Simulation summary

With hybrid DFT (HSE06), we obtain for a titanium substitutional on indium (Ti_{In}) (next to 3 As and 1 P) in As₅Ga₂In₄P [C2, No. 5] (sublattice concentration 1/12) a theoretical energy gap between occupied and unoccupied states of 0.950 eV, a total magnetic moment per cell of 1 μB and a largest on-site spin moment of 0.867 μB.
With hybrid DFT (HSE06), we obtain for the (112̄0) surface plane of Ba₂Sb₂Sr [P3̄m1, No. 164] (d_slab = 8.6 Å) (remark: doubtful: it includes the strain energy of another functional's geometry) an E_surf of 0.43 J m⁻².
Calculations on a mercury substitutional on arsenic (Hg_{As}) (site 1 of 2) in α-As₂Se₃ (sublattice concentration 1/16) with DFT-LDA (remark: doubtful: it includes the strain energy of another functional's geometry) yield a ΔE_sub of 0.82 eV.
With rVV10, we obtain for a vanadium substitutional on platinum in PtSe₂Te₂Zr [P3̄m1, No. 164] (sublattice concentration 1/4) a density of states within about 0.4 eV of the Fermi energy of 0.394 states/eV per atom, a spin polarisation near the Fermi level of 13.21 %, a total magnetic moment per cell of 0.770 μB and a largest on-site spin moment of 1.057 μB.
Calculations on a neutral copper antisite on the silicon site (Cu_{Si}) in Cu₂PdSiTe₄ [I4̄2m, No. 121] (supercell of 32 atoms) with DFT (PBEsol) yield a density of states within about 0.4 eV of the Fermi energy of 0.571 states/eV per atom.
Calculations on the (112̄0) surface plane of HoKS₂ [R3̄m, No. 166] (d_slab = 4.0 Å) with SOGGA (remark: not the ground state; doubtful: it includes the strain energy of another functional's geometry) yield an E_surf of 0.58 J m⁻².
Calculations on the (010) surface plane of AsPVW [Pmn2₁, No. 31] (d_slab = 11.4 Å) with rMS-RPBEl yield a density of states within about 0.2 eV of the Fermi energy of 0.534 states/eV per atom.
Calculations on Cu₄PdSb [F4̄3m, No. 216] with HISS yield a density of states within about 0.4 eV of the Fermi energy of 0.313 states/eV per atom.
With DFT (PBEsol), we obtain for H substituting for O (site 4 of 4) in NaFeSO4F [P-1] (1 in 16) (remark: doubtful: the cell isn't fully relaxed) a total magnetic moment per cell of 1.366 μB and a largest on-site spin moment of 3.454 μB.
With MACE-MPA-0 (machine-learned potential), we obtain for a bromine substitutional on iodine (Br_{I}) (5-fold site) in CaCsI₃ [Cmcm, No. 63] (sublattice concentration 1/18) a ΔE_sub of -0.55 eV.
Calculations on a neutral native palladium interstitial (Pdᵢ) in In₆Pd₆Sr [C2/m, No. 12] (supercell of 26 atoms) with DFT (r2SCAN) yield a density of states within about 0.4 eV of the Fermi energy of 0.419 states/eV per atom.
With DFT-LDA, we obtain for the (001) surface plane of BiLaO₄ [C2/c, No. 15] (d_slab = 6.2 Å) an electron affinity χ of 4.99 eV.